{"formula": "AcCsO₂", "sg": "P6₃/mmc, No. 194", "xc": "GGA-PBEsol", "elastic constant C33 [GPa]": 89.07, "elastic constant C44 [GPa]": 13.13, "Poisson's ratio (Hill average)": 0.320, "longitudinal speed of sound in a polycrystal [km/s]": 3.654, "transverse speed of sound in a polycrystal [km/s]": 1.879, "elastic Debye temperature [K]": 223.1}
{"formula": "Cd₄ScZr₃", "sg": "I4mm, No. 107", "xc": "HSE", "elastic constant C33 [GPa]": 105.6, "elastic constant C44 [GPa]": 70.86, "Poisson's ratio (Hill average)": 0.270, "longitudinal speed of sound in a polycrystal [km/s]": 4.361, "transverse speed of sound in a polycrystal [km/s]": 2.449, "elastic Debye temperature [K]": 288.7}
{"formula": "ordered Sn₀.₄₃₇₅Si₀.₅₆₂₅", "sg": "R3m, No. 160", "xc": "GGA-PBEsol", "elastic constant C33 [GPa]": 128.0, "elastic constant C44 [GPa]": 29.61, "Poisson's ratio (Hill average)": 0.286, "Vickers hardness (empirical estimate) [GPa]": 4.592, "longitudinal speed of sound in a polycrystal [km/s]": 4.823, "transverse speed of sound in a polycrystal [km/s]": 2.638}
{"formula": "SnCuHf", "sg": "P4/nmm, No. 129", "xc": "GGA-PBEsol", "elastic constant C33 [GPa]": 169.9, "elastic constant C44 [GPa]": 36.78, "Drude plasma energy (mean over directions) [eV]": 4.379, "Drude plasma energy (in the basal plane) [eV]": 4.504, "Drude plasma energy (along c) [eV]": 4.118, "resistivity times mean free path, ρλ (mean over directions) [10⁻¹⁶ Ω m²]": 15.53}